Relaxed structures from a DFT study of Al on La's site next to N on O's site in La2O3 (P-3m1); on the O site with 4 La at a mean 2.39 Å

They can include metastable forms, forms that only their symmetry keeps from distorting, and reference structures, such as a clean host or a free molecule. Many lattices were held, and may come from another functional. Learned potentials proposed many of the starting structures, and made any amorphous part.

A supercell with the defect (1 Al, 47 La, 1 N and 71 O atoms, charge +2, net moment 1 μB), relaxed in HSE06:
120
Lattice="0 13.6321 0 11.8057 -6.816 0 0 -6.816 -12.254" pbc="T T T"
O 7.782 -6.857 -12.183
O 2.012 -3.539 -12.234
O 5.842 -3.465 -12.207
O 10.012 -3.342 -12.192
O 0.101 0.092 -12.24
O 2.038 3.465 -12.225
O 5.753 3.51 -12.188
O 0.039 6.782 -12.201
La 1.954 5.724 -11.016
La 5.923 -7.958 -10.801
La 3.937 2.372 -10.782
La 9.813 -7.957 -10.733
La 0.015 -4.562 -10.733
La 3.92 -4.55 -10.695
La 7.845 -4.561 -10.739
La 9.911 -1.166 -10.698
La 1.975 -1.053 -10.689
La 5.902 -1.105 -10.707
La 7.87 2.245 -10.731
La 0.034 2.312 -10.717
O 7.86 -9.099 -10.087
O 9.834 -5.675 -10.125
O 0.025 -2.253 -10.126
O 3.918 -2.256 -10.056
O 7.868 -2.278 -10.114
O 9.848 1.115 -10.101
O 1.951 -5.8 -9.952
O 5.901 -5.733 -10.019
O 2.072 1.223 -9.994
O 5.822 1.186 -10.038
O 0.179 4.642 -9.922
O 3.799 4.681 -9.944
O 11.784 -11.322 -8.316
O 9.842 -7.955 -8.325
O 7.846 -4.572 -8.31
O 11.779 -4.573 -8.344
O 9.814 -1.159 -8.308
O 1.968 -1.058 -8.254
O 5.906 -1.101 -8.28
O 7.894 2.232 -8.335
O 5.77 5.432 -8.253
O 3.949 -4.546 -8.233
Al 4.251 4.512 -8.229
O 4.051 2.752 -8.092
La 5.935 -5.732 -7.676
La 9.839 -5.693 -7.673
La 7.858 -2.28 -7.66
La 0.003 -2.23 -7.663
La 3.938 -2.235 -7.651
La 9.842 1.109 -7.656
La 5.908 1.209 -7.618
La 1.997 1.28 -7.601
La 7.893 4.487 -7.631
La 1.9 8.06 -7.591
La 11.725 -2.345 -7.534
N 3.159 5.753 -7.214
O 3.837 6.614 -6.389
O 0.047 6.754 -6.262
O 7.805 -6.893 -6.202
O 1.947 -3.459 -6.19
O 9.881 -3.379 -6.222
O 3.956 0.164 -6.195
O 11.781 -6.795 -6.096
O 5.925 -3.433 -6.119
O 7.888 -0.011 -6.089
O 1.562 3.315 -6.055
O 9.836 3.403 -6.118
O 6.226 3.317 -5.95
La 3.987 2.279 -4.661
La 9.837 -7.944 -4.604
La 7.776 -4.568 -4.618
La 11.759 -4.562 -4.59
La 3.917 -4.461 -4.623
La 1.932 -1.067 -4.628
La 5.947 -1.099 -4.626
La 9.798 -1.133 -4.569
La 7.911 2.276 -4.573
La 5.963 5.532 -4.647
La 1.89 5.563 -4.636
La 0.013 9.1 -4.612
O 1.999 7.887 -4.063
O 5.805 7.862 -4.082
O 9.73 -5.682 -3.958
O 7.875 -2.294 -3.951
O 3.921 -2.222 -4.045
O 1.986 1.157 -3.972
O 3.917 4.54 -4.02
O 0.009 11.37 -3.982
O 11.73 -2.262 -3.887
O 5.921 1.133 -3.93
O 9.916 1.104 -3.924
O 7.919 4.556 -3.868
O 3.927 9.121 -2.25
O 7.759 -4.554 -2.18
O 1.965 -1.11 -2.173
O 5.911 -1.136 -2.201
O 3.957 2.284 -2.228
O 1.95 5.623 -2.167
O 5.896 5.625 -2.183
O 0.052 9.095 -2.205
O 11.766 -4.559 -2.138
O 9.811 -1.122 -2.088
O 7.928 2.277 -2.068
O 9.85 5.703 -2.145
La 3.946 -2.252 -1.595
La 1.983 1.192 -1.573
La 11.796 4.548 -1.56
La 1.986 7.898 -1.569
La 5.838 7.878 -1.57
La 9.769 -5.659 -1.519
La 7.853 -2.279 -1.516
La 11.78 -2.292 -1.489
La 9.907 1.149 -1.495
La 5.911 1.151 -1.52
La 3.928 4.507 -1.53
La 7.883 4.569 -1.48
O 9.787 -3.446 -0.009
O 3.935 0.008 0
O 7.784 6.847 -0.008
O 3.918 6.889 -0.041
